DFT results

H at an interstitial site adjacent to Mg on the Al site in α-alumina [#167] (overall spin moment 2 μB when the defect charge is +2, 1 μB when it is +1) was studied in HSE06 hybrid DFT (remark: it has rearranged away from the named sites; one charge is never the lowest (negative U); from an extrapolated curve; such barriers missed their lab check, and real ones can be far lower), where its Marcus capture barrier (hole capture at charge +1) equals 0.11 eV. Within DD-r2SCAN, Mg on the Al site in wurtzite aluminum nitride (overall spin moment 1 μB when the defect charge is 0, 0 μB when it is -1) (remark: such barriers missed their lab check, and real ones can be far lower) is found to have a Marcus capture barrier (hole capture at charge -1) of 0.03 eV. Br on the O site in beta-gallium oxide (3-fold Ga-coordinated O site, mean distance 1.91 Å, total magnetic moment 1 μB for q = +2 and 0 μB for q = +1) was studied in HISS (remark: one charge is never the lowest (negative U); the carrier changes its orbital on the way; the host also self-traps holes; such barriers missed their lab check, and real ones can be far lower), where its Marcus capture barrier (hole capture at charge +1) equals 0.08 eV. A Si interstitial adjacent to a substitutional Au dopant in diamond cubic silicon [#227] (overall spin moment 0 μB when the defect charge is +1, 1 μB when it is 0) was studied in r2SCAN meta-GGA (remark: it has rearranged away from the named sites; one charge is never the lowest (negative U); other motions may carry the capture; one vibration describes it poorly; from an extrapolated curve; such barriers missed their lab check, and real ones can be far lower), where its Marcus capture barrier (hole capture at charge 0) equals 0.46 eV. The B–vacancy pair in carbon [#227] (overall spin moment 2 μB when the defect charge is -1, 1 μB when it is -2) was studied in r2SCAN meta-GGA (remark: the pair isn't bound at some charges; such barriers missed their lab check, and real ones can be far lower), where its Marcus capture barrier (electron capture at charge -1) equals 0.29 eV. Within HSE06 hybrid DFT, Co on the Y site in C-type yttrium oxide (6-fold O-coordinated Y site, mean distance 2.28 Å, total magnetic moment 4 μB for q = 0 and 3 μB for q = -1) (remark: the carrier changes its orbital on the way; a real capture probably passes through an excited state; the host also self-traps holes; such barriers missed their lab check, and real ones can be far lower) is found to have a Marcus capture barrier (hole capture at charge -1) of 0.17 eV. Ca on Ga's site next to P on N's site in wurtzite GaN [P63mc] (net spin 0 μB at charge +1 and 1 μB at charge 0, in a metastable form at charge 0) was studied in HISS (remark: a lower electronic state was found; the carrier changes its orbital on the way; one vibration describes it poorly; such barriers missed their lab check, and real ones can be far lower), where its Marcus capture barrier (electron capture at charge +1) equals 0.01 eV, its classical capture barrier from the configuration-coordinate curves (hole capture at charge 0) equals 0.25 eV and its Marcus capture barrier (hole capture at charge 0) equals 0.07 eV. Ga on the Sn site in rutile tin dioxide [#136] (overall spin moment 1 μB when the defect charge is 0, 0 μB when it is -1) was studied in HSE06 hybrid DFT (remark: the carrier changes its orbital on the way; from an extrapolated curve; such barriers missed their lab check, and real ones can be far lower), where its Marcus capture barrier (electron capture at charge 0) equals 0.21 eV, its classical capture barrier from the configuration-coordinate curves (hole capture at charge -1) equals 0.04 eV and its Marcus capture barrier (hole capture at charge -1) equals 0.05 eV.